formula  system  method  remark  result
gaseous SiF2(NH2)2  name: diaminodifluorosilane  G0W0@ωB97X-D3(BJ)//ωB97X-D3(BJ)  not checked against measurements  vertical ionization energy from occupied level 11 (counted from the HOMO, degenerate levels as one) 27.5 eV; vertical ionization energy from occupied level 12 (counted from the HOMO, degenerate levels as one) 37.1 eV
gaseous Si(CF3)Cl  name: chloro(trifluoromethyl)silicon  G0W0@ωB97X-D3(BJ)//ωB97X-D3(BJ)  not checked against measurements  vertical ionization energy from occupied level 11 (counted from the HOMO, degenerate levels as one) 23.4 eV; vertical ionization energy from occupied level 12 (counted from the HOMO, degenerate levels as one) 26.1 eV; vertical ionization energy from occupied level 13 (counted from the HOMO, degenerate levels as one) 38.0 eV; vertical ionization energy from occupied level 14 (counted from the HOMO, degenerate levels as one) 40.5 eV